Computed values

## alpha-cristobalite SiO₂(101) with 4.9 surface hydroxyls per nm² present as single silanols, reaction O-H* + RuO4 → O-RuO3(OH)*, cell footprint 1.63 nm², gas pressure set to 10 Pa
transition-state theory on r2SCAN+rVV10 results
remark: this method missed its lab check on sticking probabilities; the product can fall back, so it assumes a further step that takes 1 s
log10 of the net rate per site in s⁻¹, ignoring competing reactions (150 °C): -19.3
log10 of the net rate per site in s⁻¹, ignoring competing reactions (250 °C): -18.0
log10 of the net rate per site in s⁻¹, ignoring competing reactions (350 °C): -17.1
log10 of the net rate per site in s⁻¹, ignoring competing reactions (450 °C): -16.4